amorphous In-Ga-Zn oxide (In:Ga:Zn = 2:1:2), O atom (bonded to 2 In, 1 Ga and 1 Zn at 1.88 to 2.23 Å), defect-free, quenched sample 3 by r2SCAN (remark: such values missed their lab check; a learned potential made the glass) => C_Q(¹⁷O) 4.44 MHz, η (EFG) 0.56